{"formula": "amorphous In-Ga-O with In:Ga = 2:1", "case": "O atom (neighbours Ga at 1.91 Å (which has 4 O), In at 2.12 Å (5 O), In at 2.21 Å (5 O), In at 2.31 Å (6 O); 2.32 Å from the defect) at an O vacancy (charge 0; the missing O was bonded to 4 In; nearest metals In at 1.7 Å, In at 1.9 Å, In at 2.3 Å, In at 2.4 Å and Ga at 3.5 Å), 1 eV broadening, energies calibrated against the measured ZnO peak", "xc": "r2SCAN with a full core hole", "remark": "such values missed their lab check; a learned potential made the glass; it may ionize in a larger cell", "leading-edge position of the O K-edge XAS at σ_abs = 0.25 Mb [eV]": 531.58, "centre of gravity of the oxygen K-edge X-ray absorption spectrum over 528–548 eV [eV]": 538.58, "E_peak (O K-edge XAS, peak 1 of 2) [eV]": 534.5, "O K-edge XAS peak position (peak 2 of 2) [eV]": 539.7}
{"formula": "a-InGaZnO (In:Ga:Zn = 2:3:1)", "case": "O atom (neighbours In at 2.08 Å (which has 5 O), In at 2.08 Å (6 O), Zn at 2.15 Å (5 O), In at 2.50 Å (5 O); 3.76 Å from the defect) at an O vacancy (charge 0; the missing O was bonded to 3 In and 1 Ga; nearest metals In at 1.7 Å, In at 2.3 Å, Ga at 2.5 Å, Ga at 2.8 Å and In at 2.8 Å), 1 eV broadening, energies calibrated against the measured ZnO peak", "xc": "r2SCAN with half a core hole", "remark": "such values missed their lab check; a learned potential made the glass", "leading-edge position of the O K-edge XAS at σ_abs = 0.25 Mb [eV]": 530.48, "centre of gravity of the oxygen K-edge X-ray absorption spectrum over 528–548 eV [eV]": 538.19, "E_peak (O K-edge XAS, peak 1 of 3) [eV]": 533.6, "O K-edge XAS peak position (peak 2 of 3) [eV]": 538.8, "O K-edge XAS peak energy E_peak (3rd of 3) [eV]": 545.5}